Q: What does r²SCAN+rVV10 give for a C atom (in C6H15HfO3; bonded to H, O and 2 C; one of 2 alike) of the adsorbed product of the step O-Hf(OiPr)3* + H2O → O-Hf(OH)(OiPr)2* + iPrOH (earlier: Hf(OiPr)4 monomer binds at O-H and loses OiPr as iPrOH) on (101) surface of α-cristobalite SiO2 with a single-silanol density of 4.9 nm⁻² (0.61 nm⁻² coverage) (remark: the product may have lower forms)?
A: The bond length C-H is 1.10 Å, the bond length C-O is 1.42 Å, the bond length C-C is 1.52 Å and the height above the adsorbate-free surface's top heavy atom is 3.0 Å.